First-principles data

beta-Si3N4, N_i[0], calculated in a cell of 28 atoms | GGA-PBEsol | total magnetic moment per cell: 1 μ_B | max. atomic spin moment m_s: 0.286 μ_B